Computed values

## 4H-silicon carbide, defect pair of B at the Si position and vanadium at the Si position, 4H polytype, charge -1, spin 1/2, on the hexagonal site of Si and the quasi-cubic site of Si, about C1 symmetry, nucleus: C with 3 Si at 1.87 to 1.88 Å and 1 V at 2.02 Å, 2.02 Å from the atom with the most spin
DFT-HSE06 results
isotropic HFCC for ¹³C: -19.9 MHz
¹³C anisotropic hyperfine parameter b (A∥ = a + 2b): 0.82 MHz
Voronoi spin population of the atom: -0.011 electrons
net s-electron spin within the atom's projector augmented-wave sphere: -0.003 electrons
atomic p spin population ρp (PAW sphere): -0.016 electrons

## otherwise H-covered Si(110), reaction C2H2(g) → C2H2* (addition to dangling bonds; one C atom bonds to each site) at two top atoms that face each other across a trough (bare Ge and bare Ge), 1.25 nm² cell
transition-state theory on rev-vdW-DF2//r2SCAN+rVV10 results
remark: r2SCAN+rVV10 missed its lab check on barriers; a lower path may exist
log10(rate/s⁻¹) per free site from the gas at 1 Torr, 400 °C: 4.4
log10(rate/s⁻¹) per free site from the gas at 1 Torr, 600 °C: 4.4
log10(rate/s⁻¹) per free site from the gas at 1 Torr, 800 °C: 4.4
log10(rate/s⁻¹) per free site from the gas at 1 Torr, 1000 °C: 4.5

## baddeleyite-type hafnium oxide, As_i, q = +3, defect density 1×10²⁰ cm⁻³, RTA at 300 K, without phonon-carrier scattering
PBEsol (partly with r2SCAN force constants) + T-matrix and Boltzmann transport results
remark: the same calculation in r2SCAN missed its lab check on dopants that give free carriers; the defect's scattering is probably a little low; the host's anharmonic force constants fit less well than usual
frequency at which the cumulative κL reaches 50% of its total: 1.9 THz
mean free path below which phonons carry 50% of the heat: 43 nm

## Ti2AlN in P6_3/mmc, no. 194, C at a vacancy trap on the Al sublattice, C adjacent to 3 Ti and 2 Al, E_f(vacancy) included, reference states: C(diamond) for the solute, pure Al for the removed atom
DFT-r2SCAN results
remark: not checked against measurements; a site further from the vacancy may bind it more
heat of solution without zero-point correction: 3.78 eV

## iron in Im-3m, no. 229, diffusion of interstitial Cl, ferromagnetic, HCl and H2 partial pressures of 1 bar each, assuming a dilute solution and no compound formation
PBEsol + harmonic transition-state theory on rescaled RPBE geometries and vibrations results
remark: not checked against measurements; the small cell strains the interstitial, raising its energy; the small cell strains the saddle, raising its energy
log₁₀ of the permeability Φ (atoms m⁻¹ s⁻¹) at 100 °C: -58.9
log₁₀ of the permeability Φ (atoms m⁻¹ s⁻¹) at 400 °C: -25.0
log₁₀ of the permeability Φ (atoms m⁻¹ s⁻¹) at 800 °C: -9.2

## amorphous mixed oxide of indium, gallium and zinc in the atomic proportions 3:2:1, In atom (bonded to 6 O at 2.02 to 2.60 Å), quenched structure 8, no defects
r2SCAN with semicore states results
remark: such values missed their lab check, which had only other elements; a learned potential made the glass
¹¹⁵In NMR quadrupolar coupling parameter C_Q: 335 MHz

## the first intermediate in the aqueous cleavage of the Si-N bond of SiF3-NHSi(NH2)3 (a cluster model of silicon nitride) by acid hydrolysis with H3O⁺, 3 further explicit waters, etchant at 1 mol/L, associative path; at this point: adduct
ωB97M-V/SMD//B3LYP-D4 results
Wiberg bond order between the central Si and the leaving N: 0.74
net atomic charge of the silicon centre from intrinsic atomic orbitals: 1.99 e
partial charge on the leaving nitrogen from intrinsic atomic orbital analysis: -1.20 e
Wiberg bond index (WBI) for the new Si-O bond: 0.57

## clean Cu2O(111) slab, surface O atom (bonded to 3 Cu, and to Hf of the adsorbate; 0.1 Å above the adsorbate-free surface's top heavy atom) beside reacted Hf(MeCp)2Me(OMe) (split into C13H17HfO (on O) and CH3 (on Cu)), at a coverage of 0.81/nm²
PBEsol ΔSCF on r2SCAN+rVV10 geometries results
remark: its lab check passed, but had no case like this; another termination may be more stable; the surface is metastable, as it has a lower form; includes a rearrangement of the slab; other products may be lower
O 1s BE (vs. E_vac of the adsorbate-free surface, one-point calibration to experiment): 536.32 eV
ΔBE(O 1s) vs. the substrate peak: 0.31 eV

## the aqueous cleavage of the In-As bond of In(OH)2(H2O)-AsH2 (a cluster model of InAs) by water, 4 further explicit waters, in pure water, hydrolysis
ωB97M-V/SMD//B3LYP-D4 results
remark: this method missed its lab check; in ωB97M-V/SMD it lies below a neighboring minimum, so is no barrier from that side; includes the metal's uptake of water; the metal may hold too few waters
Gibbs energy at 25 °C of the second transition state, where the indium–arsenic bond breaks, referenced to infinitely separated reactants: 37.6 kJ/mol

## monoclinic zirconia, Ir_Zr, charge +3, spin 2, about C1 symmetry, nucleus: O with 1 Ir at 1.94 Å and 3 Zr at 2.31 to 2.76 Å, 1.94 Å from the atom with the most spin
DD-PBE0 on HSE06 geometries results
¹⁷O isotropic hyperfine coupling constant: -7.32 MHz
anisotropic ¹⁷O hyperfine coupling constant b (A∥ = a + 2b): -6.24 MHz
e²qQ/h for ¹⁷O: -3.86 MHz
Voronoi spin population of the atom: 0.294 electrons

## the sublimation 1/2 Ga2(C5H10N)2(Me)4(s) → GaC7H16N(g) (C5H10N has SMILES [NH-]C1CCCC1), molecular crystal, space group P21, hypothetical packing copied from the Al analogue
PBE0-D4//rev-vdW-DF2 results
remark: the same calculation in rev-vdW-DF2 missed its lab check on differences between like compounds
energy of sublimation in the static-lattice approximation: 159.4 kJ/mol
ΔH_subl at T = 298 K: 153.1 kJ/mol

## reaction iPr-amd* → CH3CH(CH3)NCCH3* + CH3CH(CH3)N* on Al-terminated NiAl(100), iPr-amd: N,N'-diisopropylacetamidinate
rev-vdW-DF2 results
remark: not checked against measurements
surface reaction energy ΔE, each adsorbate in its own cell: -0.56 eV